Computed values

Within r2SCAN meta-GGA, Al2AsSb [P3m1] (biaxially strained by +1% in the (0001) plane, cell otherwise fixed) is found to have a mean NN distance of 2.536 Å, a minimum first-shell coordination distance d_min of Al of 2.481 Å and a distance from Al to its farthest first-shell neighbor of 2.684 Å.